When the etch step F(g) → F (on the site's own Si), with the surface's Si-Si parted (the first reaction of F• near the Si-Si dimer bond of (*Si)2(*SiF)SiF; biaxially strained by -2%) on dimerized Si(100)-(2×1) with one terminal Si-F bond per dimer atom (in-plane cell area of 1.14 nm²) is calculated with r2SCAN+rVV10 (remark: the etchant has already bound at the start; the saddle may be that of another motion), the Si-F distance at the transition state (a bond that the reaction forms) is 2.07 Å.

When the bcc tungsten (110) junction with an approximately 5 Å thick melt-quenched TiN film at the interface (minimum-energy sample out of 3 small ones, bottom layer first, close-packed directions ∥) is calculated with PBEsol + SOC + Landauer transport (remark: the same calculation in r2SCAN missed its lab check on sharp joins of pure metals; a learned potential made the glass; the film has reacted with the leads), the RA is 3.45 fΩ m², the ⟨R⟩, average electron reflection probability is 71.9 % and the ballistic Landauer conductance per unit area is 0.2085 ×10¹⁵ S/m².